{"formula": "diamond (C)", "case": "point defect Na_C, spin magnetic moments of 2 and 1 μB in charge states -1 and -2, respectively", "xc": "r²SCAN", "remark": "the spin is unsure; this method missed its lab check", "transition level above valence band (-1/-2) [eV]": 3.58, "transition level below conduction band (-1/-2) [eV]": 0.78}
{"formula": "tetragonal SrTiO3", "sg": "I4/mcm", "case": "vacancy of Ti, net spin 1 μB at charge -1 and 0 μB at charge -2, in a metastable form at charge -1", "xc": "HISS", "remark": "one charge is never the lowest (negative U); depends on the cell's size; the host itself traps this carrier about as well; may include a distortion of the host itself; this method missed its lab check", "transition level above valence band (-1/-2) [eV]": 0.95, "transition level below conduction band (-1/-2) [eV]": 3.11}
{"formula": "B4C", "sg": "Cm, no. 8", "case": "point defect Se_C, 2a site, CN = 6 (B), d_avg = 1.74 Å", "xc": "HSE06", "remark": "the host's gap may be too narrow", "transition level above valence band (+2/0) [eV]": 1.98, "transition level below conduction band (+2/0) [eV]": 1.82, "transition level above valence band (0/-2) [eV]": 3.19, "transition level below conduction band (0/-2) [eV]": 0.62}
{"formula": "hafnon (HfSiO4)", "case": "point defect Zn_Hf, spin state with total moment 0 μB for defect charge 0 and 1 μB for defect charge -1, metastable form of the defect at charge -1", "xc": "HSE06", "remark": "one charge is never the lowest (negative U)", "transition level above valence band (0/-1) [eV]": 1.47, "transition level below conduction band (0/-1) [eV]": 5.77}
{"formula": "zinc blende ZnSe", "case": "point defect H_i, spin magnetic moments of 1 and 0 μB in charge states 0 and -1, respectively", "xc": "HISS", "remark": "one charge is never the lowest (negative U); this method missed its lab check", "transition level above valence band (0/-1) [eV]": 1.45, "transition level below conduction band (0/-1) [eV]": 1.40}
{"formula": "Mg3CdTe4", "sg": "P-43m, no. 215", "case": "point defect Er_Mg, alloy with ordered site occupancies", "xc": "r2SCAN+rVV10 with HSE06 band edges", "remark": "the carriers may be the host's own; spin-orbit coupling matters here, and is left out; the host's gap may be too narrow; this method missed its lab check; 4f levels left out", "transition level above valence band (+1/-1) [eV]": 2.50, "transition level below conduction band (+1/-1) [eV]": 0.26}
{"formula": "GeAsSe", "sg": "Pnna, no. 52", "case": "point defect Ni_i", "xc": "HSE06", "remark": "a lower state may be missing; less sure for a partly filled d or f shell; a charge may not be stable; this method missed its lab check", "transition level above valence band (+2/+1) [eV]": 0.17}
{"formula": "Zn4SeS3", "sg": "P-43m", "case": "interstitial Si, an ordered alloy", "xc": "DD-RSH-CAM", "remark": "a lower state may be missing; a charge may not be stable; the guest may have taken a host atom's site; this method missed its lab check", "transition level above valence band (-1/-2) [eV]": 3.29, "transition level below conduction band (-1/-2) [eV]": 0.42}
{"formula": "Al4Sb3As", "sg": "P-43m, no. 215", "case": "point defect K_i, alloy with ordered site occupancies", "xc": "r2SCAN+rVV10 with HSE06 band edges + a hydrogenic model with r2SCAN's band mass", "remark": "a lower state may be missing; spin-orbit coupling matters here, and is left out", "transition level above valence band (+1/0) [eV]": 1.40, "transition level below conduction band (+1/0) [eV]": 0.02}
{"formula": "InAl3As4", "sg": "P-43m, no. 215", "case": "vanadium on the Al site, alloy with ordered site occupancies", "xc": "DD-RSH-CAM", "remark": "less sure for a partly filled d or f shell; this method missed its lab check", "transition level above valence band (0/-1) [eV]": 1.29, "transition level below conduction band (0/-1) [eV]": 0.97}
{"formula": "wurtzite GaN", "sg": "P63mc, no. 186", "case": "nearest-neighbor S_N–Mn_Ga pair, most stable configuration of each charge state", "xc": "DD-r2SCAN", "remark": "the pair may not be bound; not checked against measurements", "transition level above valence band (+2/+1) [eV]": 0.51, "pressure coefficient of the transition level's height above the valence band (+2/+1) [meV/GPa]": 10, "pressure coefficient of the transition level's depth below the conduction band (+2/+1) [meV/GPa]": 28}
{"formula": "HfZrO4", "sg": "Pc, no. 7", "case": "nearest-neighbor H_i–Mg_Hf pair, spin magnetic moments of 1 and 0 μB in charge states -2 and -3, respectively", "xc": "HISS", "remark": "one charge is never the lowest (negative U); the pair isn't bound at some charges; this method missed its lab check", "transition level above valence band (-2/-3) [eV]": 3.87, "transition level below conduction band (-2/-3) [eV]": 2.63}